First-principles data

Crystal & Space group & System & Functional & Result \\
\hline
β-O & R-3m & -1% biaxial strain in the (0001) plane & r2SCAN+D3(BJ) & theoretical bandgap energy 2.29 eV \\
Ru2NiAgAl2 & P4mm & at 5 GPa & r²SCAN & length of lattice vector a 2.926 angstrom; c lattice constant 18.52 angstrom; ρ_calc 8.853 g/cc; average nearest-neighbor distance 2.531 angstrom; mean first-shell distance at the Ag site 2.816 angstrom \\